Simulation summary

We ran r²SCAN on Ni located at the Σ5 (001) twist grain boundary of fcc Cu (one solute per 0.64 nm² of GB, occupying the Cu site that is most compressed) (remark: this method missed its lab check) and found that its energy change on moving the solute from a substitutional site in bulk Cu to the segregation site is 0.02 eV.